Computed values

Crystal	Case	Theory	Remark	Result
a-In–Ga–Zn–O with cation ratio In:Ga:Zn = 10:1:1	O atom (neighbours In at 2.12 Å (which has 5 O), In at 2.18 Å (6 O), In at 2.26 Å (6 O); 2.78 Å from the defect) at interstitial H (charge -1; as H on metal; nearest metals In at 1.9 Å, In at 2.3 Å, In at 2.9 Å, Ga at 3.1 Å and Ga at 3.4 Å)	HSE06 ΔSCF on r2SCAN geometries	not checked against measurements; a learned potential made the glass; usually not the lowest form at this charge; without the cell's charged background, about 0.2 eV higher per unit of positive charge	O 1s core-level shift (CLS) from the mean O binding energy in the pristine film -0.44 eV
bare Mo(110) surface	O atom (in CO; bonded to C, and to Mo of the surface) of reacted CO2 (split into O (on Mo) and CO (on Mo)), coverage 0.89 per nm²	RPBE ΔSCF on r2SCAN+rVV10 geometries	not checked against measurements; other products may be lower	O 1s BE shift (after adding the work function of the surface without adsorbates, reference: O attached to C in CO2 vapor) -5.78 eV
nitrided SiO2/4H-SiC(11-20)	O atom (bonded to 2 Si at 1.62 Å with an angle of 132°; 5.5 Å into the amorphous SiO2 from the interface) in a stack	HSE06 ΔSCF	atoms' shifts narrowly missed their lab check; one small model of the interface	O 1s CLS vs. mean BE inside a-SiO2 0.04 eV
bare Rh(111) surface	O atom (bonded to C) of intact adsorbed CO, coverage 1.01 per nm²	r2SCAN ΔSCF on r2SCAN+rVV10 geometries	not checked against measurements	O 1s BE shift (after adding the work function of the surface without adsorbates, reference: O attached to C in CO vapor) -7.20 eV; O 1s initial-state shift vs. C-bound O in CO(g), adsorbate-free surface work function added -1.61 eV; final-state contribution to the O 1s core-level shift relative to O bonded to C in gas-phase CO, with the work function of the adsorbate-free surface added -5.59 eV
uncovered (111) face of CoSi2 with a terminal silicon–cobalt–silicon trilayer	O atom (bonded to C, and to Si of the surface; one of 2 alike) of intact adsorbed CO2, coverage 0.91 per nm²	RPBE ΔSCF on r2SCAN+rVV10 geometries	not checked against measurements	O 1s BE shift (after adding the work function of the surface without adsorbates, reference: O attached to C in CO2 vapor) -4.60 eV
a-SiO2 (4.1 OH/nm²)	O atom (in C2H8NOSi; bonded to H and Si; accepting an H bond from O, donating an H bond to O) of the adsorbed product of the step O-SiH(NMe2)2* + H2O → O-SiH(NMe2)(OH)* + HNMe2 (earlier: SiH(NMe2)3 binds at O-H and loses NMe2 as HNMe2), coverage 0.69 per nm²	PBEsol ΔSCF on r2SCAN+rVV10 geometries	not checked against measurements; one small patch, and a learned potential made the glass; the surface is metastable, as it has a lower form; the product may have lower forms	O 1s chemical shift referenced to the oxygen atom bonded to 2 H in the free H2O molecule -1.87 eV
a-In–Ga–Zn–O with cation ratio In:Ga:Zn = 3:1:1	O atom (of a hydroxyl; neighbours Ga at 1.85 Å (which has 4 O), In at 2.10 Å (5 O); H at 0.997 Å; 1.0 Å from the defect) at interstitial H (charge -1; as a hydroxyl; nearest metals Ga at 2.5 Å, In at 2.7 Å, In at 3.0 Å, In at 3.0 Å and In at 3.3 Å)	r2SCAN ΔSCF	a learned potential made the glass; it may ionize in a larger cell; metals trap two of the electrons, and in HSE06 such forms are almost never as stable as charge +1; includes a lasting rearrangement of the glass; without the cell's charged background, about 0.2 eV higher per unit of positive charge	O 1s core-level shift (CLS) from the mean O binding energy in the pristine film 1.68 eV
low-density amorphous InGaZnO4 (5.53 g/cm³)	O atom (neighbours Ga at 1.83 Å (which has 4 O), Ga at 1.85 Å (4 O), Zn at 2.06 Å (4 O)), defect-free, quenched sample 8	r2SCAN ΔSCF	not checked against measurements; a learned potential made the glass	O 1s core-level shift (CLS) from the mean O binding energy in the pristine film 0.20 eV
non-crystalline Al2O3 layer over a non-crystalline InGaZnO4 underlayer	O atom (bonded to 1 Ga at 1.82 Å, 1 Al at 1.82 Å and 1 In at 2.15 Å; 2.6 Å from the defect's centre; 0.2 Å into the amorphous Al2O3 from the interface) at an O vacancy with added N (charge -1; 2.6 Å into the amorphous Al2O3 from the interface) in a stack	PBEsol ΔSCF on HSE06 geometries	atoms' shifts narrowly missed their lab check; one small model of the interface; includes a wider rearrangement of the stack; the band offset between the layers probably has the wrong sign	oxygen 1s binding energy minus its average over the interior of the amorphous InGaZnO4 lacking the defect 0.20 eV; initial-state term of the O 1s XPS chemical shift, measured from the mean peak position within the amorphous InGaZnO4 layer of the model without the defect -0.46 eV; screening contribution to the O 1s binding-energy shift with respect to the average inside the a-InGaZnO4 without the defect 0.66 eV
amorphous In-Ga-Zn oxide (In:Ga:Zn = 3:1:2)	O atom (neighbours Ga at 1.87 Å (which has 4 O), In at 2.15 Å (5 O), In at 2.17 Å (5 O); 2.83 Å from the defect) at an O vacancy holding one H (charge +1; as H on metal; the missing O was bonded to 1 In, 1 Ga and 2 Zn; nearest metals Zn at 2.0 Å, Zn at 2.0 Å, In at 2.5 Å, Ga at 2.9 Å and Ga at 3.2 Å)	LAK ΔSCF on r2SCAN geometries	not checked against measurements; a learned potential made the glass; without the cell's charged background, about 0.2 eV higher per unit of positive charge	O 1s core-level shift (CLS) from the mean O binding energy in the pristine film 0.35 eV
amorphous Si3N4 surface with 4.3 NH2 and 4.3 NH groups per nm²	O atom (in O2; bonded to O, and to Si of the surface) of reacted O2 (split into O (on N) and O (on Si)), coverage 0.86 per nm²	r2SCAN ΔSCF on r2SCAN+rVV10 geometries	not checked against measurements; one small patch, and a learned potential made the glass; the surface is metastable, as it has a lower form; other products may be lower; less sure, as electrons probably drifted into a level that the hole pulls down	O 1s chemical shift referenced to the oxygen atom bonded to 2 H in the free H2O molecule -5.45 eV; final-state component ΔE_final of the O 1s shift from O bonded to 2 H in H2O gas -4.54 eV
amorphous InGaO_x (In/Ga = 2/1)	O atom (neighbours In at 2.13 Å (which has 6 O), In at 2.16 Å (6 O), In at 2.17 Å (6 O), In at 2.35 Å (6 O); 2.87 Å from the defect) at interstitial H (charge -1; as H on metal; nearest metals In at 1.8 Å, In at 2.2 Å, In at 2.5 Å, In at 3.0 Å and In at 3.2 Å)	LAK ΔSCF on r2SCAN geometries	not checked against measurements; a learned potential made the glass; usually not the lowest form at this charge; includes a lasting rearrangement of the glass; without the cell's charged background, about 0.2 eV higher per unit of positive charge	O 1s core-level shift (CLS) from the mean O binding energy in the pristine film -0.02 eV
clean (110)-oriented RuAl surface	O atom (in Cl3MoO; bonded to Mo, and to Al of the surface) of reacted MoOCl4 (split into Cl3MoO (on Al and Ru) and Cl (on Al and Ru)), coverage 1.00 per nm²	PBEsol ΔSCF on r2SCAN+rVV10 geometries	not checked against measurements; other products may be lower	O 1s BE shift (after adding the work function of the surface without adsorbates, reference: O attached to Mo in MoOCl4 vapor) -4.14 eV
non-crystalline SiO2 layer over a non-crystalline InGaZnO4 underlayer	O atom (bonded to 1 Si at 1.61 Å and 1 In at 2.00 Å with an angle of 132°; 1.8 Å from the defect's centre; 0.9 Å into the amorphous SiO2 from the interface) at an O vacancy with added 2 H (charge +2; 1.0 Å into the amorphous SiO2 from the interface) in a stack	HSE06 ΔSCF	atoms' shifts narrowly missed their lab check; one small model of the interface; includes a wider rearrangement of the stack	XPS binding-energy shift of O 1s from the same atom's defect-free value 1.68 eV
amorphous InGaO_x (In/Ga = 3/1)	O atom (neighbours In at 2.13 Å (which has 7 O), In at 2.14 Å (5 O), In at 2.16 Å (6 O), In at 2.32 Å (6 O)), defect-free, quenched sample 1	HSE06 ΔSCF on r2SCAN geometries	not checked against measurements; a learned potential made the glass	O 1s core-level shift (CLS) from the mean O binding energy in the pristine film -0.27 eV
HfO2/SiO2 (both amorphous) between (001)-oriented TiN electrodes with O added at an areal density of 1.7 nm⁻²	O atom (bonded to 1 Al at 1.89 Å, 2 Hf at 2.07 to 2.16 Å and 1 Ti at 2.22 Å; bonded to the added Al; 2.1 Å into the amorphous HfO2 from the electrode's outer plane) at Al on N's site (2.3 Å into the amorphous HfO2 from the electrode's outer plane) in a stack	r2SCAN ΔSCF	atoms' shifts narrowly missed their lab check; one small model of the interface; includes a wider rearrangement of the stack; atoms move off their sites; the shift's zero is unsure by a few tenths of an eV	ΔBE(O 1s) vs. the defect-free a-HfO2 average at 3–5.5 Å from the metal 0.53 eV
bare TiN(100)	O atom (in CO; bonded to C) of the adsorbed product of the step Ru(dmbd)(CO)3 → Ru(dmbd)(CO)2* + CO* (dmbd = 2,3-dimethylbutadiene), coverage 0.86 per nm²	r2SCAN ΔSCF on r2SCAN+rVV10 geometries	not checked against measurements; the product may have lower forms	O 1s XPS chemical shift with respect to O bound to C in gas-phase Ru(DMBD)(CO)3, aligned to the vacuum level by adding the adsorbate-free surface's work function -3.45 eV; initial-state part of the O 1s shift (relative to O bonded to C in gaseous Ru(dmbd)(CO)3, after adding the adsorbate-free surface's work function) -0.48 eV; final-state (screening) part of the O 1s shift (relative to O bonded to C in gaseous Ru(dmbd)(CO)3, after adding the adsorbate-free surface's work function) -2.97 eV
amorphous GaZnO_x (Ga/Zn = 1/5)	O atom (neighbours Ga at 1.85 Å (which has 4 O), Zn at 1.91 Å (4 O), Zn at 1.98 Å (3 O); 2.44 Å from the defect) at an O vacancy (charge 0; the missing O was bonded to 1 Ga and 3 Zn; nearest metals Zn at 1.3 Å, Zn at 1.6 Å, Zn at 1.8 Å, Ga at 2.3 Å and Zn at 3.3 Å)	r2SCAN ΔSCF	not checked against measurements; a learned potential made the glass	O 1s core-level shift (CLS) from the mean O binding energy in the pristine film -0.29 eV
Si(001) with an overlayer of SiO2	O atom (bonded to 2 Si at 1.62 to 1.65 Å with an angle of 137°; 2.0 Å from the defect's centre; 1.9 Å into the amorphous SiO2 from the interface) at a Si dangling bond (backed by three O) with added F (charge 0; 2.9 Å into the amorphous SiO2 from the interface) in a stack	HSE06 ΔSCF	atoms' shifts narrowly missed their lab check; one small model of the interface	XPS binding-energy shift of O 1s from the same atom's defect-free value 0.40 eV
a-In–Ga–Zn–O with cation ratio In:Ga:Zn = 1:3:2	O atom (neighbours Zn at 1.99 Å (which has 4 O), Zn at 2.03 Å (4 O), Zn at 2.05 Å (4 O), In at 2.11 Å (5 O)), defect-free, quenched sample 5	LAK ΔSCF on r2SCAN geometries	not checked against measurements; a learned potential made the glass	O 1s core-level shift (CLS) from the mean O binding energy in the pristine film -0.35 eV
a-In–Ga–Zn–O with cation ratio In:Ga:Zn = 2:2:1	O atom (neighbours Ga at 1.86 Å (which has 4 O), Ga at 1.90 Å (5 O), In at 2.14 Å (6 O)), defect-free, quenched sample 6	r2SCAN ΔSCF	not checked against measurements; a learned potential made the glass	O 1s core-level shift (CLS) from the mean O binding energy in the pristine film 0.16 eV
TiN(001)–amorphous HfO2–TiN(001) junction	O atom (bonded to 3 Hf at 2.07 to 2.18 Å; 4.1 Å into the amorphous HfO2 from the electrode's outer plane) in a stack	LAK ΔSCF on r2SCAN geometries	atoms' shifts narrowly missed their lab check; one small model of the interface; the stack has a lower, rebuilt form; the shift's zero is unsure by a few tenths of an eV	O 1s core-level shift with respect to the mean binding energy in a-HfO2 3–5.5 Å from the metal -0.20 eV
a-In–Ga–Zn–O with cation ratio In:Ga:Zn = 2:3:1	O atom (of a hydroxyl; neighbours Ga at 1.86 Å (which has 4 O), Ga at 2.18 Å (5 O); H at 0.990 Å; 0.99 Å from the defect) at interstitial H (charge -1; as a hydroxyl; nearest metals Ga at 2.5 Å, Ga at 2.6 Å, Ga at 2.6 Å, In at 2.9 Å and In at 2.9 Å)	HSE06 ΔSCF on r2SCAN geometries	a learned potential made the glass; it may ionize in a larger cell; metals trap two of the electrons, and in HSE06 such forms are almost never as stable as charge +1; without the cell's charged background, about 0.2 eV higher per unit of positive charge	O 1s core-level shift (CLS) from the mean O binding energy in the pristine film 0.70 eV
anatase TiO2	H in an interstitial position, charge +1, atom: O with 1 H at 0.98 Å and 3 Ti at 2.09 to 2.18 Å, 1.0 Å from the defect	HSE06 ΔSCF on r2SCAN geometries	such values missed their lab check; r2SCAN's shift here is over 25% off that measured for like bonds	O 1s core-electron binding energy shift (ΔCEBE) relative to the pristine lattice 1.90 eV